crystal & space group & system & method & electron affinity [eV] \\
\hline
scheelite-type SrMoO4 & I41/a & (001) surface, 12.2 Å film & PBEsol & 3.55 \\